## Hf3Pt gate electrode on ZrO2
DFT (r2SCAN) results
remark: a learned potential made the glass
metal work function after separation from the dielectric: 3.64 eV
unrelaxed W_sep: 4.42 J/m2

## GaGeO3 in P-31m, No. 162
an estimate of the branch point (r²SCAN) results
branch-point energy relative to the valence band maximum: 2.34 eV

## GaSb/InAlAs (62.5% In) heterojunction on GaSb(001)
HSE06 + SOC results
conduction band offset of In0.625Al0.375As with respect to GaSb: -0.419 eV
valence band offset of GaSb with respect to In0.625Al0.375As: 0.628 eV
theoretical bandgap of GaSb: 0.589 eV
theoretical bandgap of In0.625Al0.375As: 0.798 eV

## AlGaN (18.75% Al)/In0.25Al0.125Ga0.625N heterojunction on Al0.1875Ga0.8125N(0001)
HSE06 + SOC results
remark: this method failed a lab check: barrier for holes
valence band offset of Al0.1875Ga0.8125N with respect to In0.25Al0.125Ga0.625N: -0.389 eV

## CF/WSi2N4 bilayer
r²SCAN+rVV10 with HSE06 band edges results
conduction band offset of CF with respect to WSi2N4: -1.20 eV

## R-3m Bi2Te2Se(0001) on C2/m Ga4GeO8(20-1)
r²SCAN+rVV10 results
work of separation W_sep: 0.232 J/m2
shortest nearest-neighbor distance across the interface: 3.15 Å
dipole potential step across the interface: -0.371 eV

## cubic CaTe(100)/rhombohedral NaLuS2(10-14)
r²SCAN+rVV10 with HSE06 band edges results
valence band offset of CaTe with respect to NaLuS2: 1.12 eV
conduction band offset of CaTe with respect to NaLuS2: -0.101 eV

## monoclinic ZrS3(001)/tetragonal WO3(001)
r²SCAN+rVV10 with HSE06 band edges results
valence band offset of ZrS3 with respect to WO3: 1.74 eV
conduction band offset of ZrS3 with respect to WO3: 2.04 eV

## CoSi2–GaP(100) interface
DFT (r2SCAN) results
specific interfacial energy: 1.20 J/m2

## orthorhombic ZrPtGe(001)/tetragonal YPO4(100)
r²SCAN+rVV10 results
shortest nearest-neighbor distance across the interface: 2.20 Å
dipole potential step across the interface: -0.0968 eV

## hexagonal Mg(10-11)/orthorhombic Ca2Ge(001)
r²SCAN+rVV10 results
remark: this method failed a lab check: work of separation
work of separation W_sep: 1.05 J/m2

## PtTeS/HfNBr bilayer
r²SCAN+rVV10 results
interlayer adhesion energy: 14.2 meV Å⁻²
interface spacing: 3.41 Å
interlayer dipole step: 0.160 eV